{"formula": "In3Al2As5", "sg": "R3m", "case": "+4.5% uniaxial strain along [0001], other dimensions held", "xc": "DFT-r2SCAN", "energy relative to the unstrained cell [meV/atom]": 19.77, "uniaxial stress, positive in tension [GPa]": 5.203}
{"formula": "rhombohedral In4TeSeS2", "sg": "R3m", "xc": "PET-MAD-S 1.6+D3(BJ) (machine-learned potential)", "lowest optical phonon at the zone centre (negative if imaginary) [cm⁻¹]": 19.29}
{"formula": "rhombohedral TiSiC2", "sg": "R3m", "case": "-1% uniaxial strain along [0001]", "xc": "PBEsol on HSE06 bands + spin-orbit coupling", "hole mobility at 300 K (mean over directions) [cm²/(V s)]": 59.02, "hole mobility at 300 K (along the stress) [cm²/(V s)]": 96.09, "hole mobility at 300 K (across the stress, on average) [cm²/(V s)]": 40.48}
{"formula": "rhombohedral CaZrN2", "sg": "R-3m", "xc": "DFT-PBEsol", "elastic constant C33 [GPa]": 344.1, "elastic constant C44 [GPa]": 117.8, "Poisson's ratio (Hill average)": 0.198, "longitudinal speed of sound in a polycrystal [km/s]": 8.320, "transverse speed of sound in a polycrystal [km/s]": 5.104, "elastic Debye temperature [K]": 712.8}